Simulation summary

formula, space group, case, theory, surface energy γ [J/m2]
Mg2Y3Ag(110) surface, P4/mmm, 7.8 Å thick film, r²SCAN, 1.07